{"compound": "AgIn2SbTe2", "space_group": "Cmc21", "method": "r2SCAN+rVV10 and r2SCAN", "elastic stiffness C11 [GPa]": 60.8, "elastic stiffness C12 [GPa]": 32.9, "elastic stiffness C13 [GPa]": 25.6, "elastic stiffness C22 [GPa]": 59.9, "elastic stiffness C23 [GPa]": 25.8, "elastic stiffness C33 [GPa]": 71.0}
{"compound": "NaB(OH)4", "space_group": "P212121", "method": "r2SCAN", "elastic stiffness C11 [GPa]": 48.2, "elastic stiffness C12 [GPa]": 24.0, "elastic stiffness C13 [GPa]": 26.0, "elastic stiffness C22 [GPa]": 57.5, "elastic stiffness C23 [GPa]": 30.6, "elastic stiffness C33 [GPa]": 91.6}
{"compound": "Hf3O3N2", "space_group": "Cm", "method": "r2SCAN", "elastic stiffness C44 [GPa]": 117, "elastic stiffness C55 [GPa]": 90.7, "elastic stiffness C66 [GPa]": 38.3, "elastic stiffness C15 [GPa]": 6.3, "elastic stiffness C25 [GPa]": 2.4, "elastic stiffness C35 [GPa]": 0.5}
{"compound": "Zn8TeSe7", "space_group": "F-43m", "method": "r2SCAN", "elastic stiffness C11 [GPa]": 87.1, "elastic stiffness C12 [GPa]": 50.7, "elastic stiffness C44 [GPa]": 40.1}
{"compound": "CuFeTeO6", "space_group": "P42nm", "method": "r2SCAN+U and HSE06", "elastic stiffness C11 [GPa]": 252, "elastic stiffness C12 [GPa]": 166, "elastic stiffness C13 [GPa]": 138, "elastic stiffness C33 [GPa]": 406, "elastic stiffness C44 [GPa]": 105, "elastic stiffness C66 [GPa]": 174}
{"compound": "AgCuAl2Se4 (silver copper aluminum selenide)", "space_group": "I-42m", "method": "r2SCAN", "elastic stiffness C11 [GPa]": 86.8, "elastic stiffness C12 [GPa]": 59.8, "elastic stiffness C13 [GPa]": 55.0, "elastic stiffness C33 [GPa]": 86.3, "elastic stiffness C44 [GPa]": 29.0, "elastic stiffness C66 [GPa]": 36.4}
{"compound": "Cd4Al6O12Te", "space_group": "I-43m", "method": "r2SCAN", "elastic stiffness C11 [GPa]": 140, "elastic stiffness C12 [GPa]": 90.8, "elastic stiffness C44 [GPa]": 41.3}
{"compound": "Ca2MgBi2 intermetallic", "space_group": "Cmc21", "method": "r2SCAN+rVV10 and r2SCAN", "elastic stiffness C11 [GPa]": 87.3, "elastic stiffness C12 [GPa]": 29.7, "elastic stiffness C13 [GPa]": 24.6, "elastic stiffness C22 [GPa]": 65.4, "elastic stiffness C23 [GPa]": 20.6, "elastic stiffness C33 [GPa]": 30.1}
{"compound": "CuCdAlS3 (copper cadmium aluminum sulfide)", "space_group": "Cm", "method": "r2SCAN", "elastic stiffness C46 [GPa]": -7.3}
{"compound": "SrZrGe2O7", "space_group": "C2", "method": "r2SCAN", "elastic stiffness C46 [GPa]": 19.8}
{"compound": "MnCr2TiO6 (manganese chromium titanium oxide)", "space_group": "R3", "method": "r2SCAN+U and HSE06", "elastic stiffness C11 [GPa]": 343, "elastic stiffness C12 [GPa]": 162, "elastic stiffness C13 [GPa]": 144, "elastic stiffness C33 [GPa]": 298, "elastic stiffness C44 [GPa]": 98.6, "elastic stiffness C14 [GPa]": -3.2}
{"compound": "CaZnOSe", "space_group": "P63mc", "method": "r2SCAN", "elastic stiffness C11 [GPa]": 126, "elastic stiffness C12 [GPa]": 53.4, "elastic stiffness C13 [GPa]": 43.0, "elastic stiffness C33 [GPa]": 97.3, "elastic stiffness C44 [GPa]": 31.0}
{"compound": "33R-SiC", "space_group": "R3m", "method": "r2SCAN", "elastic stiffness C11 [GPa]": 524, "elastic stiffness C12 [GPa]": 110, "elastic stiffness C13 [GPa]": 51.8, "elastic stiffness C33 [GPa]": 576, "elastic stiffness C44 [GPa]": 174, "elastic stiffness C14 [GPa]": 5.0}
{"compound": "BiNi2FeO6", "space_group": "R3", "method": "r2SCAN+U and HSE06", "elastic stiffness C15 [GPa]": -6.4}
{"compound": "CuPN2", "space_group": "I-42d", "method": "r2SCAN", "elastic stiffness C11 [GPa]": 315, "elastic stiffness C12 [GPa]": 152, "elastic stiffness C13 [GPa]": 180, "elastic stiffness C33 [GPa]": 357, "elastic stiffness C44 [GPa]": 135, "elastic stiffness C66 [GPa]": 128}
{"compound": "CrGeSbO6", "space_group": "P42nm", "method": "r2SCAN+U and HSE06", "elastic stiffness C11 [GPa]": 306, "elastic stiffness C12 [GPa]": 196, "elastic stiffness C13 [GPa]": 153, "elastic stiffness C33 [GPa]": 515, "elastic stiffness C44 [GPa]": 133, "elastic stiffness C66 [GPa]": 237}
{"compound": "ZnGaPS", "space_group": "R3m", "method": "r2SCAN", "elastic stiffness C11 [GPa]": 155, "elastic stiffness C12 [GPa]": 50.8, "elastic stiffness C13 [GPa]": 41.0, "elastic stiffness C33 [GPa]": 164, "elastic stiffness C44 [GPa]": 40.0, "elastic stiffness C14 [GPa]": -14.2}
{"compound": "Zr2Pd2AlSb (zirconium palladium aluminum antimonide)", "space_group": "I-42d", "method": "r2SCAN", "elastic stiffness C11 [GPa]": 196, "elastic stiffness C12 [GPa]": 96.4, "elastic stiffness C13 [GPa]": 94.7, "elastic stiffness C33 [GPa]": 192, "elastic stiffness C44 [GPa]": 68.0, "elastic stiffness C66 [GPa]": 67.4}
{"compound": "Pb3ZrTi2O9 (lead zirconium titanium oxide)", "space_group": "Cm", "method": "r2SCAN", "elastic stiffness C44 [GPa]": 69.4, "elastic stiffness C55 [GPa]": 24.0, "elastic stiffness C66 [GPa]": 45.0, "elastic stiffness C15 [GPa]": 29.5, "elastic stiffness C25 [GPa]": -10.8, "elastic stiffness C35 [GPa]": 37.5}
{"compound": "cadmium thiogallate (CdGa2S4)", "method": "r2SCAN", "elastic stiffness C16 [GPa]": 2.0}
{"compound": "GeSiON2", "space_group": "Cm", "method": "r2SCAN", "elastic stiffness C11 [GPa]": 218, "elastic stiffness C12 [GPa]": 75.3, "elastic stiffness C13 [GPa]": 28.3, "elastic stiffness C22 [GPa]": 258, "elastic stiffness C23 [GPa]": 47.0, "elastic stiffness C33 [GPa]": 297}
{"compound": "hardystonite (Ca2ZnSi2O7)", "method": "r2SCAN", "elastic stiffness C11 [GPa]": 160, "elastic stiffness C12 [GPa]": 93.8, "elastic stiffness C13 [GPa]": 57.3, "elastic stiffness C33 [GPa]": 167, "elastic stiffness C44 [GPa]": 28.0, "elastic stiffness C66 [GPa]": 61.6}
{"compound": "TbNi(SO4)(OH)3", "space_group": "P212121", "method": "r2SCAN+U and HSE06", "elastic stiffness C44 [GPa]": 37.0, "elastic stiffness C55 [GPa]": 29.2, "elastic stiffness C66 [GPa]": 50.1}
{"compound": "Li2ZnGeO4", "space_group": "Pc", "method": "r2SCAN", "elastic stiffness C11 [GPa]": 157, "elastic stiffness C12 [GPa]": 55.6, "elastic stiffness C13 [GPa]": 53.4, "elastic stiffness C22 [GPa]": 167, "elastic stiffness C23 [GPa]": 69.6, "elastic stiffness C33 [GPa]": 139}